the aqueous cleavage of the Si-C bond of Si(OH)3-CH3 (a cluster model of a low-k organosilicate) by OH⁻, no further explicit waters, etchant at 1 mol/L, associative path / ωB97M-V/C-PCM//B3LYP-D4 (remark: this method missed its lab check; B3LYP-D4 and ωB97M-V disagree, so the saddle may be misplaced; with so few waters the barrier may be far off) / Gibbs energy barrier at 25 °C (largest rise from the reactants or any minimum reached first) 99.7 kJ/mol / log10 of the Eyring rate per bond in s⁻¹ (25 °C, 1 mol/L of etchant) -4.7
the aqueous cleavage of the Al-Sb bond of AlCl2(H2O)-SbH2 (a cluster model of AlSb) by HCl, 3 further explicit waters, etchant at 1 mol/L, its parts already together, direct path with no adduct / ωB97M-V/C-PCM//B3LYP-D4 (remark: this method missed its lab check; the metal has fewer neighbors than in many solids, so may react far more easily than its film; the metal may hold too few waters; ωB97M-V's barriers on metals are below measured ones) / Gibbs energy barrier at 25 °C (largest rise from the reactants or any minimum reached first) 57.9 kJ/mol / log10 of the Eyring rate per bond in s⁻¹ (25 °C, 1 mol/L of preassociated etchant) 2.7
the aqueous cleavage of the Zr-N bond of Zr(OH)3-NHZr(OH)3 (a cluster model of the oxidised surface of a nitride of Zr) by HF2⁻, 3 further explicit waters, etchant at 1 mol/L, a path on which the metal first binds the new group / ωB97M-V/C-PCM//B3LYP-D4 (remark: this method missed its lab check; the metal has fewer neighbors than in many solids, so may react far more easily than its film; the metal may hold too few waters; ωB97M-V's barriers on metals are below measured ones; forms with a further bridge, which can be much lower, were left out) / Gibbs energy barrier at 25 °C (largest rise from the reactants or any minimum reached first) 76.3 kJ/mol / log10 of the Eyring rate per bond in s⁻¹ (25 °C, 1 mol/L of etchant) -0.6
the aqueous cleavage of the Al-O bond of [AlF2(H2O)3-OH2]⁺ by water, 3 further explicit waters, in pure water, water exchange / ωB97M-V/SMD//B3LYP-D4 (remark: this method missed its lab check; ωB97M-V's barriers on metals are below measured ones) / Gibbs energy barrier at 25 °C (largest rise from the reactants or any minimum reached first) 38.1 kJ/mol / log10 of the Eyring rate per bond in s⁻¹ (25 °C, in pure water) 6.1
SiH(NH2)2-H cluster (H-rich nitride or polysilazane model) with its Si-H bond oxidized by HO2⁻ in water, stepwise oxidative pathway, 1 M etchant, 3 added explicit waters / DLPNO-CCSD(T)/CBS//B3LYP-D4 plus ωB97M-V/SMD solvation (remark: this method missed its lab check; probably overstates the barrier, as another protonated group would leave first) / Gibbs energy barrier at 25 °C (largest rise from the reactants or any minimum reached first) 70.6 kJ/mol / log10 of the Eyring rate per bond in s⁻¹ (25 °C, 1 mol/L of etchant) 0.4
the aqueous cleavage of the Ti-O bond of Ti(OH)3-OTi(OH)3 (a cluster model of TiO2) by HF, 2 further explicit waters, etchant at 1 mol/L, a path on which the metal first binds the new group / ωB97M-V/SMD//B3LYP-D4 (remark: this method missed its lab check; the metal has fewer neighbors than in many solids, so may react far more easily than its film; the metal may hold too few waters; ωB97M-V's barriers on metals are below measured ones; forms with a further bridge, which can be much lower, were left out) / Gibbs energy barrier at 25 °C (largest rise from the reactants or any minimum reached first) 52.9 kJ/mol / log10 of the Eyring rate per bond in s⁻¹ (25 °C, 1 mol/L of etchant) 3.5
the aqueous cleavage of the Si-O bond of Si(OSiH3)F2-OSiH3 (a cluster model of SiO2) by OH⁻, 1 further explicit water, etchant at 1 mol/L, associative path / PBE0-D3(BJ)/SMD//B3LYP-D4 (remark: this method missed its lab check; with so few waters the barrier may be far off) / Gibbs energy barrier at 25 °C (largest rise from the reactants or any minimum reached first) 59.1 kJ/mol / log10 of the Eyring rate per bond in s⁻¹ (25 °C, 1 mol/L of etchant) 2.4
aqueous cleavage of the Si-O bond in Si(OH)3-OH by H2O with help from HF, explicit solvation by 3 further H2O, 1 mol dm⁻³ etchant, by an associative mechanism / r2SCAN-D4/SMD//B3LYP-D4 (remark: this method missed its lab check) / Gibbs energy barrier at 25 °C (largest rise from the reactants or any minimum reached first) 71.3 kJ/mol / log10 of the Eyring rate per bond in s⁻¹ (25 °C, 1 mol/L of etchant) 0.3